First-principles data

MoTe4Zr [Pmmn, No. 59] / LDA / density of states within about 0.4 eV of the Fermi level: 0.752 states/eV per atom
SrMgSi [P42/mmc] / PBEsol / density of states within about 0.2 eV of the Fermi level: 0.243 states/eV per atom / elastic constant C11: 65.50 GPa / elastic constant C12: 32.46 GPa / elastic constant C13: 16.21 GPa / elastic constant C33: 67.90 GPa / elastic constant C44: -4.38 GPa